r²SCAN+rVV10 gives Ag2MgSiTe4 (space group I-42m) a shear modulus of 14 GPa and a Young's modulus of 37 GPa.
DFT-r2SCAN predicts that the magnesium zirconium antimonide MgZrSb (space group I4/mmm) has a shear modulus of 39 GPa and a Young's modulus of 99 GPa.
DFT-r2SCAN predicts that CHf3N2 (space group Immm) has a shear modulus of 191 GPa and a Young's modulus of 463 GPa.
DFT-r2SCAN predicts that LuSn2 (space group Cmcm) has a shear modulus of 40 GPa and a Young's modulus of 101 GPa.
DFT-r2SCAN predicts that intermetallic MoZn3 (space group Pm-3m) has a shear modulus of 89 GPa and a Young's modulus of 223 GPa.
DFT-r2SCAN gives the yttrium aluminum selenide YAlSe3 (space group Pnma) a shear modulus of 31 GPa and a Young's modulus of 82 GPa.
DFT-r2SCAN predicts that EuTb2S4 (space group I-42d) has a shear modulus of 41 GPa and a Young's modulus of 103 GPa.
r²SCAN+rVV10 predicts that GeF4 (space group I-43m) has a shear modulus of 5 GPa and a Young's modulus of 14 GPa.
DFT-r2SCAN gives the tantalum iron silicide TaFeSi (space group Pnma) a shear modulus of 114 GPa and a Young's modulus of 286 GPa.
r²SCAN+rVV10 predicts that As4BeGe2Zn (space group I-42m) has a shear modulus of 51 GPa and a Young's modulus of 125 GPa.
DFT-r2SCAN gives Heusler Co2SnZr a shear modulus of 88 GPa and a Young's modulus of 222 GPa.
DFT-r2SCAN predicts that Sc4AsTe3 (space group P63/mmc) has a shear modulus of 44 GPa and a Young's modulus of 111 GPa.